* pristine, atomically flat Al(111) surface of fcc Al, surface cell area 111 Å²: DFT (r2SCAN) Δd12 1.9 %
* fluorite PtAl2(110) with a flat, clean surface, primitive surface cell: DFT (r2SCAN) Δd12 -4.7 %
* Al-terminated C15 Al2La(111) with a flat, clean surface, surface termination: first layer 1.76 Å above second layer ((La)), primitive in-plane cell: DFT (r2SCAN) Δd12 -14.4 %
* pristine, atomically flat Rh(110) surface of fcc Rh, surface cell area 123 Å²: DFT (r2SCAN) Δd12 -11.1 %